Computed values

InAlO$_{3}$ [C2/m] by PBEsol -> CBM effective mass 0.25 m₀
GeI$_{2}$, nanosheet by MS2 -> CBM effective mass 0.25 m₀
LaScBr$_{4}$Cl$_{2}$ [Pm], +0.75% [001] uniaxial strain by PBEsol (remark: doubtful: it relaxed to a cell whose proportions differ from the given one's by over 8%) -> CBM effective mass 1.91 m₀
CuAu-ordered AlInAs2 [P-4m2], +1.6% uniaxial strain along [110] by GLLB-SC -> CBM effective mass 0.08 m₀
GeSiO$_{4}$ [C2], -1.5% [001] uniaxial strain by LDA -> CBM effective mass 0.62 m₀
La$_{2}$ZnTiO$_{6}$ [Fm$\bar{3}$m] by vdW-DF-C09 -> CBM effective mass 0.60 m₀
Sr3ZrHfTiO9 [Amm2], +1.5% biaxial strain in the (100) plane by LDA (remark: doubtful: the result may have an error that comes from the set-up or the analysis) -> CBM effective mass 0.65 m₀
Hf$_{2}$ZrSiO$_{8}$ [Pmm2], lattice parameters set to Hf$_{2}$ZrTiO$_{8}$ values by PBE -> CBM effective mass 0.37 m₀
orthorhombic SnSe [Pnma], [100] axis strained by +1.5%, remaining dimensions unchanged by LAK (remark: doubtful: the k-points may have missed a band edge, or a crossing of bands) -> CBM effective mass 0.23 m₀
KLaSn2O6 [Amm2] by PBE -> CBM effective mass 0.19 m₀
TiWO5 [I4mm] by r2SCAN+rVV10 (remark: doubtful) -> CBM effective mass 0.41 m₀
B$_{3}$PAsSb [P3m1] by PBE -> CBM effective mass 0.32 m₀
Sn$_{5}$S$_{9}$Se, nanosheet, +3% in-plane biaxial strain by PBE (remark: doubtful) -> CBM effective mass 0.39 m₀
LiBiZr$_{2}$O$_{6}$ [P4/mmm] by PBE -> CBM effective mass 0.46 m₀
rhombohedral Al$_{4}$C$_{3}$, (0001) plane strained biaxially by +4.5% by PBE -> CBM effective mass 0.30 m₀
GeHf$_{5}$N$_{8}$ [Pm] by PBE (remark: doubtful) -> CBM effective mass 0.45 m₀
Sn$_{2}$HfTiO$_{6}$ [Amm2] by LAK (remark: doubtful) -> CBM effective mass 1.24 m₀
Cd4HgS5 [I-4m2] by PBE -> CBM effective mass 0.09 m₀
SrAl$_{2}$TiO$_{6}$ [R32] by GLLB-SC (remark: doubtful) -> CBM effective mass 2.23 m₀
Y2CdSe4 [Fd-3m], at 1 GPa by LDA -> CBM effective mass 0.13 m₀
Zn$_{2}$SiGeN$_{4}$ [Pc] by mBJ -> CBM effective mass 0.31 m₀
BaHfTi2O7 [Imma], at 8 GPa by PBEsol -> CBM effective mass 0.93 m₀
TiO2 [Fd-3m], +1.2% biaxial strain in the (001) plane by GFN1-xTB (tight binding) -> CBM effective mass 1.78 m₀ [experimental value: unstrained TiO2 (anatase, I41/amd): electron mass = 1 m_e (smallest effective mass, slightly oxygen-deficient)]
YScAlN$_{3}$ [Imm2], at p = 12 GPa by BLYP (remark: doubtful) -> CBM effective mass 0.32 m₀